rev-vdW-DF2 gives Al(dmap)(CH3) adsorbed on Al-terminated θ-CuAl2(001) precovered with 10.9 O per nm² (1.83 nm² cell, dmap: 1-dimethylamino-2-propoxide) (remark: this method missed its lab check on clean surfaces; the surface itself rearranges; the layer rearranges into a lower form than its reference) a formation energy E_f with respect to solid aluminum and gaseous CH4, H2O, NH3 and H2 of 1.20 eV.
RPBE//rev-vdW-DF2 gives CH adsorbed on Ru(10-11) (remark: the same calculation in rev-vdW-DF2 missed its lab check) an E_form using CH4 gas and H2 gas as references of 0.40 eV.